Lu15MgTi7SbO40 (space group P1) was studied in r²SCANh, where its theoretical energy band gap equals 4.48 eV.
Ti7N8 (space group Fm-3m) was studied in r²SCAN, where its heat of formation equals -1.84 eV atom⁻¹.
Within r²SCAN, the Mn2SnN3 (100) surface (space group Cmc2_1, No. 36) is found to have a surface energy per unit area of 0.96 J/m2.
Si6Se (space group Pmma, No. 51) was studied in r²SCAN+rVV10, where its net magnetization equals 0.00 μB per atom.